Computed values

When S incorporated on the O sublattice complexed with H at an interstitial site (S_{O}–H_{i}) in monoclinic HfO2 (charge +1, at a 3-fold site of O, C1 symmetry, local vibrational mode: the 2nd highest of 2, a bend or wag of H across its bond to O) is calculated with r²SCAN, the ¹⁶O → ¹⁸O isotope shift of the harmonic frequency for an O atom 0.97 Å from the defect H atom is -3.8 cm-1. We ran RPBE//r²SCAN+rVV10 on the reaction BH3(g) → BH2* + H* (dissociative adsorption) at the two atoms of one dimer (bare Si and bare Si) on clean Si(001)-(2×1) with a subsurface As atom under the reaction site (surface supercell of 2.36 nm²) (remark: not checked against measurements) and found that its E_ads before reaction (negative = bound) is -1.46 eV and its energy of the product relative to the separated reactants is -1.42 eV. When a single Rh adatom on Rh(111) (unreacted with the surface) is calculated with GGA-PBEsol (remark: the same calculation in r2SCAN+rVV10 missed its lab check), the adsorption energy relative to the isolated gas-phase atom (positive = exothermic) is 4.95 eV. We ran transition-state theory on r²SCAN+rVV10 on the reaction O-H* + MoOCl4 → O-MoOCl3* + HCl at a full inhibitor layer of trimethoxy(propyl)silane (bound by Si(nPr)(OMe)3 + H* → SiC5H13O2* + CH4O; 2.8 per nm²), less one molecule per cell, on a-SiO2 slab with 4.1 surface OH per nm² (1.45 nm² supercell, gas pressure 10 Pa) (remark: not checked against measurements; one patch of a glass that a learned potential made; the slab has a lower form; with estimated vibrations) and found that its log10 of the net rate per site in s⁻¹ at 250 °C, ignoring competing reactions is 1.3, its log10 of the net rate per site in s⁻¹ at 400 °C, ignoring competing reactions is 0.9 and its log10 of the net rate per site in s⁻¹ at 550 °C, ignoring competing reactions is 0.6. We ran GGA-PBEsol on oxygen atoms inserted at random interstitial positions in NiSi (Pnma) (concentration of 3.1 per 100 host sites) (remark: a cell changed shape, which a film might not allow) and found that its rms displacement u_rms of atoms from their lattice sites is 0.15 angstrom, its largest principal strain against the perfect crystal at equal volume (in any cell, uncertain by up to 2 points) is 4.4 %, its average CN (interstitial–Si) is 2 and its average CN (interstitial–Ni) is 3. We ran transition-state theory on r²SCAN+rVV10 on the reaction SnCl2(g) → SnCl2* (addition to dangling bonds; the Sn atom bridges the two sites) at two bonded surface atoms (bare Si and bare Si) on H/Si(110) surface, H-covered everywhere but the reaction site (surface supercell of 1.25 nm²) (remark: this method missed its lab check on barriers; a barrierless path may exist; a lower path may exist) and found that its log₁₀ of the first-order rate constant for reaction from the adsorbed state, in s⁻¹, at 400 °C is 11.0, its log₁₀ of the first-order rate constant for reaction from the adsorbed state, in s⁻¹, at 600 °C is 11.4, its log₁₀ of the first-order rate constant for reaction from the adsorbed state, in s⁻¹, at 800 °C is 11.6 and its log₁₀ of the first-order rate constant for reaction from the adsorbed state, in s⁻¹, at 1000 °C is 11.7. We ran optB88-vdW on thiophene adsorbed on bare C54-TiSi2(001) (adsorbed without dissociation, 0.64/nm²) (remark: the thin slab distorts; the surface is metastable, as it has a lower form) and found that its shortest bond length between an S atom of the adsorbate and an Ti atom of the surface is 2.66 angstrom. When the initial uptake of tricarbonyl(1,3-cyclohexadiene)ruthenium after the inhibitor bis(dimethylamino)dimethylsilane (100 Pa; a layer with a one-molecule gap in each cell wherever it stays) on pristine TiN(100) compared to amorphous Si3N4 bearing NH2 (4.3 nm⁻²) and NH (4.3 nm⁻²) (p_precursor = 10 Pa) is calculated with transition-state theory on optB88-vdW//r²SCAN+rVV10 (no better than guessing on published processes) (remark: r2SCAN+rVV10 missed its lab check on sticking probabilities; first steps on ideal surfaces, not a film's selectivity; one patch of a glass that a learned potential made; the limits are for a further step that takes 1 s or no time; the slab has a lower form; this approach missed its lab check on selectivity; uptake on TiN(100) is rough), the log₁₀ of uptake rate on TiN(100) over Si3N4 (lower limit, 150 °C) is 11.2, the log₁₀ of uptake rate on TiN(100) over Si3N4 (lower limit, 350 °C) is 6.6, the log10 of the TiN(100)/Si3N4 uptake rate ratio, upper limit, at 150 °C is 12.2 and the log10 of the TiN(100)/Si3N4 uptake rate ratio, upper limit, at 350 °C is 9.5. When a shorted capacitor of polar (Pca21) Hf0.5Zr0.5O2 (001) between Ti-ended TiB2(0001) electrodes (8 cation planes thick, ordered alloy, AlB2-type TiB2 strained to fit the film, abrupt single-domain model, polarization counted from cubic fluorite) is calculated with PBEsol on r²SCAN+rVV10 geometries (remark: not checked against measurements; a band edge is near the Fermi level in r2SCAN+rVV10, so carriers may spill into the film), the internal electric field along the film normal (positive along the polarization) is -2.6 MV/cm. We ran LAK on r²SCAN geometries on an In atom (bonded to 5 O at 2.04 to 2.43 Å) in melt-quenched amorphous InGaZnO4 (quench rate 3 K/ps) (quenched, defect-free, sample ID 2) (remark: such values missed their lab check, which had only other elements; a learned potential made the glass) and found that its nuclear quadrupole interaction constant C_Q(¹¹⁵In) is 224 MHz. When the exchange reaction MoI4(g) + Al(CH3)2Cl(g) → MoClI3(g) + Al(CH3)2I(g) is calculated with collision-limit rate theory on PBE0-D3(BJ)//ωB97X-D3(BJ) (remark: not checked against measurements; no saddle was found, and the real rate may be far lower), the upper limit to log₁₀ k at 100 °C (high-pressure limit, k in cm³ molecule⁻¹ s⁻¹) is -11.7, the upper limit to log₁₀ k at 200 °C (high-pressure limit, k in cm³ molecule⁻¹ s⁻¹) is -11.0, the upper limit to log₁₀ k at 300 °C (high-pressure limit, k in cm³ molecule⁻¹ s⁻¹) is -10.6 and the upper limit to log₁₀ k at 400 °C (high-pressure limit, k in cm³ molecule⁻¹ s⁻¹) is -10.3. When Nb on Mo's site in 3R-MoS2 (R3m) is calculated with r²SCAN+rVV10 with HSE06 band edges + a hydrogenic model with r²SCAN's band mass (remark: less sure for a partly filled d or f shell; this method missed its lab check), the (0/-1) thermodynamic transition level above the valence band edge is 0.08 eV and the (0/-1) thermodynamic transition level below the conduction band edge is 1.34 eV. We ran LDA on wurtzite AlN doped with Sc (25% of all cation sites), with the dopants filling adjacent c-planes in sequence (relaxed lattice, Al36Sc12N48 simulation cell) (remark: the same calculation in r2SCAN+rVV10 missed its lab check) and found that its high-frequency relative permittivity ε∞ perpendicular to c is 5.31 and its high-frequency dielectric constant parallel to the c axis is 5.28. When a Si atom (bonded to 3 Si at 2.35 to 2.39 Å; 3.7 Å from the defect's centre; 8.9 Å into the Si from the interface) at a Si vacancy (charge -2; 8.8 Å into the Si from the interface) in a stack of SiO2 on Si(001) (model 3) is calculated with PBEsol ΔSCF on HSE06 geometries (remark: atoms' shifts narrowly missed their lab check; one small model of the interface; the carrier is trapped on other atoms nearby; the frozen core made Si's shifts 12% too large in test molecules; not converged with the cell's size), the Si 2p chemical shift relative to the same atom in the absence of the defect is -1.14 eV and the initial-state component of the Si 2p CLS vs. the same atom in the defect-free cell is -0.93 eV. We ran r²SCAN+rVV10 on single Cu atom on freestanding 1T-ZrS2 monolayer with one S vacancy in the top S layer (adsorption site on approach from below) (remark: this method missed its lab check) and found that its Δz from the sheet mid-plane (positive upward) is -1.63 angstrom. We ran rev-vdW-DF2 on gaseous Ga2(NHtBu)2H4 (from the crystal with space group Pccn, 4 formula units per primitive cell) and found that its magnitude of the molecular dipole is 0.00 D and its Ga-N bond length (avg.) is 2.033 angstrom. We ran RPBE//rev-vdW-DF2 on Al(CH3)2Br* → Al(CH3)Br* + CH3* on Al-terminated Al3Ta(110) (remark: this method puts whole depositions too far uphill) and found that its ΔE of reaction with adsorbates at infinite separation is 0.09 eV. When Ca and Ti co-doped wurtzite GaN (12.5% and 12.5% of cation sites, respectively) (no applied stress, one SQS realization with cell contents Ga36Ca6Ti6N48) is calculated with HSE (remark: not checked against measurements), the kt² is 3.7 %. We ran PBEsol ΔSCF on r²SCAN geometries on Sn incorporated on the Ga sublattice complexed with F at an interstitial site (Sn_{Ga}–F_{i}) in wurtzite GaN (charge 0, atom: N with 3 Ga at 1.96 to 1.97 Å and 1 Sn at 2.06 Å, 2.1 Å from the defect) (remark: such values missed their lab check) and found that its EB(N 1s) − EB(N 1s, perfect crystal) is 0.28 eV. We ran HSE on a N vacancy (VN) in β-Si3N4 (charge 0, spin 1/2, on the N site with 3 Si at a mean 1.73 Å, about Cs symmetry, nucleus: N with 3 Si at 1.73 to 1.76 Å, 4.25 Å from the atom with the most spin, mean of 2 alike) and found that its ¹⁴N Fermi contact hyperfine constant is 7.20 MHz, its dipolar hyperfine coupling T of ¹⁴N (A∥ = A_iso + 2T) is 1.01 MHz, its ¹⁴N quadrupole coupling constant e²qQ/h is -2.41 MHz, its asymmetry parameter η is 0.17, its ∫(ρ↑ − ρ↓) dV over the atom's Voronoi cell is 0.021 electrons and its atomic s spin population ρs (PAW sphere) is 0.002 electrons. When the gas-phase reaction Al(dmap)I2 → Al(CH3NCH2CH(CH3)O)I2 + CH3 (dmap: 1-dimethylamino-2-propoxide) is calculated with ωB97M(2)//PBE0-D3(BJ) (remark: not checked against measurements), the reaction enthalpy at 298 K is 337.3 kJ/mol. When the gas-phase reaction B(nPr)3 → B(nPr)2 + nPr is calculated with a collision-limit estimate on ωB97M(2)//PBE0-D3(BJ) (remark: not checked against measurements), the log10 of an upper bound on the high-pressure rate constant in s⁻¹ at 200 °C is -25.7, the log10 of an upper bound on the high-pressure rate constant in s⁻¹ at 300 °C is -17.6 and the log10 of an upper bound on the high-pressure rate constant in s⁻¹ at 400 °C is -11.9. When the reaction O-H* + Hf(MeCp)2Me(OMe) → O-Hf(MeCp)2Me* + MeOH (Hf(MeCp)2Me(OMe) = methoxo(methyl)bis(methylcyclopentadienyl)hafnium) on a-Al2O3 slab with 7.2 surface OH per nm² (supercell area of 2.22 nm²) is calculated with r²SCAN+rVV10 (remark: one patch of a glass that a learned potential made; the slab has a lower form), the length of the Hf-O bond created by the reaction, measured in the product is 1.92 angstrom. When the Σ5 (430)/(100)[001] asymmetric tilt grain boundary in fluorite CoSi2 is calculated with PBEsol + Landauer transport (remark: the same calculation in r2SCAN missed its lab check on pure metals' clean boundaries; its magnetic state is unsure), the areal resistance is 2.51 fΩ m², the mean electron reflectivity seen from the (430) grain is 66.9 %, the mean electron reflectivity seen from the (100) grain is 66.8 % and the Landauer conductance per unit cross-sectional area is 0.2668 ×10¹⁵ S/m².